Simulation summary

LDA predicts that a parallel bilayer of BN midway between Ab Bc and Ab Ca stacking (under a vertical pressure of 0.5 GPa, sites lettered from the bottom, anions in capitals) (remark: not checked against measurements) has an energy (enthalpy) relative to Ab Bc stacking of 5.44 meV per unit cell and an interlayer distance between facing atomic planes of 3.219 Å.